{"formula": "monoclinic HfO₂", "sg": "P2₁/c", "case": "pair made of a vacancy on the O sublattice and F at the O position, at O sites with 3 Hf neighbors (average 2.08 Å) and 3 Hf neighbors (average 2.08 Å), spin moment 1 μB in the +2 charge state and 0 μB in the +1 charge state, with the +1 charge state in a metastable structure", "xc": "HISS", "remark": "the pair isn't bound at some charges; the host also self-traps holes; such values missed their lab check", "emission linewidth at 0 K for hole capture by the +1 charge state [eV]": 0.50}